compound  symmetry  system  method  remark  result
self-trapped holes (a peroxide at charge +2) in amorphous InGaZnO4 of low density (5.53 g/cm³)  -  VBM O site, atoms within a few Å, initial coordination Ga at 1.95 Å and Zn at 1.97/2.04/2.08 Å, E$_F$ = CBM, reference: perfect film  HSE06 (relaxed in HSE06)  a learned potential made the glass; not checked against measurements, and a related check on crystals missed; one site in one model  energy required to form the defect in charge state +2 2.68 eV
nitrided SiO2 on the polar faces of 4H-SiC  -  N atom (bonded to 3 Si at 1.72 to 1.73 Å; 4.5 Å from the defect's centre; 1.0 Å into the amorphous SiO2 from the interface at the Si face (0001) of 4H-SiC) at an O vacancy (charge 0; 3.9 Å into the amorphous SiO2 from the interface at the Si face (0001) of 4H-SiC) in a stack  HSE06 ΔSCF  atoms' shifts narrowly missed their lab check; one small model of the interface  binding-energy separation between the N 1s core level and the 4H-SiC VBM (calibrated with one measured line) 396.00 eV
amorphous Ga-Zn oxide (Ga:Zn = 5:1)  -  O atom (bonded to 3 Ga; 2.66 Å from the defect) at an O vacancy with one H 2.9 Å away (charge -1; as H on metal; the missing O was bonded to 3 Ga; the metals nearest to the vacant site are Ga at 1.6 Å, Ga at 1.6 Å, Ga at 2.1 Å, Ga at 3.4 Å and Ga at 3.4 Å)  r²SCAN  such values missed their lab check; a learned potential made the glass; metals trap two of the electrons  C_Q(¹⁷O) 4.54 MHz; electric field gradient asymmetry parameter 0.89
θ-Al2O3  C2/m  Mg on Al's site next to interstitial H, charge 0, C1 symmetry, local vibrational mode: the 2nd highest of 2, a bend or wag of H across its bond to O  r²SCAN  -  harmonic isotopic shift on replacing ¹⁶O with ¹⁸O at a site 0.99 Å from the defect's H -2.4 cm⁻¹
gaseous Mg(NEt2)(OH)  -  name: (diethylamido)(hydroxo)magnesium  G0W0@ωB97X-D3(BJ)//ωB97X-D3(BJ)  not checked against measurements  binding energy of the occupied level numbered 2 from the HOMO, degenerate sets counted once 10.7 eV; binding energy of the occupied level numbered 3 from the HOMO, degenerate sets counted once 10.7 eV; binding energy of the occupied level numbered 4 from the HOMO, degenerate sets counted once 12.0 eV; binding energy of the occupied level numbered 5 from the HOMO, degenerate sets counted once 12.3 eV; binding energy of the occupied level numbered 6 from the HOMO, degenerate sets counted once 13.0 eV; binding energy of the occupied level numbered 7 from the HOMO, degenerate sets counted once 13.2 eV
gas-phase formation of Pt(OOH)Cl(CO)2 and HCl from PtCl2(CO)2 and H2O2 by protonolysis  -  -  ωB97M-V//ωB97X-D3(BJ)  this method missed its lab check on activation energies  enthalpy of the singlet transition state relative to the separated reactants at 298 K 63.5 kJ mol⁻¹
clean (100) surface of TiN  -  Cl atom (in Cl2Ti; bonded to Ti, and to Ti of the surface; one of 2 alike) of the adsorbed product of the step TiCl3* → TiCl2* + Cl* (earlier: TiCl4 dissociates at its bond to Cl), areal coverage of 0.86 per square nanometer  r2SCAN ΔSCF on r2SCAN+rVV10 geometries  its lab check passed, but had no case like this; the product may have lower forms  Cl 2p3/2 BE (vs. E$_F$, one-point calibration to experiment) 199.42 eV
amorphous oxide of In and Ga in the atomic ratio 1:2  -  O atom (bonded to 2 In and 2 Ga at 1.96 to 2.42 Å), undefected host, quenched structure no. 8  LAK on r2SCAN geometries  such values missed their lab check; a learned potential made the glass  C_Q(¹⁷O) 2.81 MHz
(0001)-oriented wurtzite GaN between shorted (110)-oriented vanadium electrodes  -  single domain, 8 cation planes thick, bcc V strained to the film's lattice  HSE06 band edges on the r2SCAN+rVV10 line-up  this method missed its lab check; an interface reacted; a band edge is near the Fermi level in r2SCAN+rVV10, so carriers may spill into the film; in GaN, electron barriers came out too high and hole barriers too low  φ$_{Bn}$ at the interface where P points from the electrode into the film 0.39 eV; n-type Schottky barrier with polarisation pointing towards the interface 1.57 eV; Schottky barrier for holes Φ$_{Bp}$ (P away from the contact) 2.84 eV; hole barrier Φ$_h$ at the interface with positive bound polarization charge 1.65 eV
diffusion of the pair of substitutional S and a vacancy on Si sites in bulk NiSi2  -  -  r²SCAN  this method missed its lab check  migration energy 1.56 eV
SiH$_2$I$_2$ adsorbate on a substrate-free WS$_2$ monolayer  -  non-dissociative adsorption, θ = 0.72 nm⁻²  r2SCAN+rVV10  -  minimum nonbonded I(ads)···S(surf) distance 3.92 Å; largest change in silicon-hydrogen bond length on adsorption 0.003 Å; largest change in iodine-silicon bond length on adsorption 0.002 Å
ZnSnO$_3$ (amorphous)  -  reaction Zn-O + H2O → Zn-OH + H-O of one molecule with one Zn-O bond, for one 1.99 Å Zn–O linkage taken as typical, its attacked Zn having 4 bonds to O and its outgoing O bridging 4 Zn at 90°, 109° and 113° to the linkage  rev-vdW-DF2 on r2SCAN+rVV10 geometries  barely checked against measurements; a learned potential made the glass; other bonds change too; probably about 0.2 eV too low, to judge by coupled cluster on molecules; the search is unsure in glasses with a metal; the energy may include a settling of the glass  barrier height ΔE‡ relative to the infinitely separated molecule and glass 2.02 eV